{"formula": "2×1-reconstructed Ge(100) with SH and H sharing each dimer and no alternation of the SH side along the row", "case": "reaction S-H* + Si2Cl6 → S-Si(SiCl3)Cl2* + HCl (first ligand exchange; SiCl3 = trichlorosilyl), 1.28 nm² cell", "xc": "transition-state theory on RPBE//r²SCAN+rVV10", "remark": "r2SCAN+rVV10 missed its lab check on barriers", "lg(r/s⁻¹) per free surface site, gas → TS, 1 Torr, 100 °C": -30.1, "lg(r/s⁻¹) per free surface site, gas → TS, 1 Torr, 200 °C": -23.8, "lg(r/s⁻¹) per free surface site, gas → TS, 1 Torr, 300 °C": -19.7, "lg(r/s⁻¹) per free surface site, gas → TS, 1 Torr, 400 °C": -16.8}